First-principles data

According to r2SCAN, hexagonal Rb₂W₃O₉(SeO₃) in P6₃, no. 173 has a theoretical minimum direct band gap of 3.10 eV.

At the HSE06 level, triclinic Hf₃ZrO₈ in P1, no. 1 shows a theoretical minimum direct band gap of 6.05 eV and a theoretical band gap in the presence of spin-orbit coupling of 5.76 eV.

According to HSE06, CdZnO2 in P3m1 has a theoretical minimum direct band gap of 1.53 eV.

According to HSE06, rhombohedral As₂Te₂O₉ in R-3c, no. 167 has a theoretical minimum direct band gap of 3.63 eV.

At the HSE06 level, orthorhombic titanium nitride fluoride in Pmmn, no. 59 shows a theoretical minimum direct band gap of 1.73 eV.

According to HSE06, β-MoSi2 in P6222 has a theoretical minimum direct band gap of 1.11 eV.

At the HSE06 level, SrSb2Te10 in C2221 shows a theoretical minimum direct band gap of 0.99 eV and a theoretical band gap in the presence of spin-orbit coupling of 0.57 eV.

According to HSE06, triclinic KBaPb₂Hf₂TiTaS₁₂ in P-1, no. 2 has a theoretical minimum direct band gap of 1.44 eV.

According to HSE06, hexagonal SmIn₂Ga₃O₉ in P6₃cm, no. 185 (remark: 4f levels left out) has a theoretical minimum direct band gap of 3.63 eV and a theoretical band gap in the presence of spin-orbit coupling of 3.60 eV.

According to r²SCAN+rVV10, monoclinic cadmium iodate in P2₁, no. 4 has a theoretical minimum direct band gap of 3.86 eV.

At the HSE06 level, orthorhombic Y₂Pt₂O₇ in Pnma, no. 62 shows a theoretical minimum direct band gap of 3.12 eV, a crystal density of 8.65 g/cm3 and an energy relative to the most stable decomposition products of 68 meV atom⁻¹.

According to PBE0, Sr2TiGeO6 in Fm-3m has a theoretical minimum direct band gap of 5.23 eV, a theoretical band gap in the presence of spin-orbit coupling of 5.21 eV, a crystal density of 5.74 g/cm3 and an energy relative to the most stable decomposition products of 30 meV atom⁻¹.